Simulation summary

BaRhZn2 (R-3m, no. 166); r2SCAN+SOC; formation energy from the elements: -0.37 eV atom⁻¹
SnGe2C (R3m, no. 160); HSE; formation energy from the elements: 0.51 eV atom⁻¹
Ag3BiTe4 (C2/m, no. 12); PET-OMAD-S (machine-learned potential); formation energy from the elements: -0.05 eV atom⁻¹
PbLaS2F (P4/nmm, no. 129); WC (remark: doubtful: it includes the strain energy of another functional's geometry); formation energy from the elements: -1.78 eV atom⁻¹